Simulation summary

Crystal	Symmetry	System	Theory	Result
TaVSi₂As₂	P4mm	Zr-for-vanadium substitution, 1 out of 4	PBEsol	electronic density of states near the Fermi level (within about 0.4 eV) 0.289 states/eV per atom
Ba6Pd2Zn	-	(11-20) film, about 8 Å thick (on the ordered crystal's own axes), with La for the outermost Ba	r2SCAN	electron work function 2.32 eV
Hf₂Ge	P6̄2m	Ti-for-Hf substitution (11-fold site), 1 out of 18	r²SCAN+SOC	electronic density of states near the Fermi level (within about 0.4 eV) 0.478 states/eV per atom
TaWSi₂C₄	Cm	-	r2SCAN	electronic density of states near the Fermi level (within about 0.4 eV) 0.278 states/eV per atom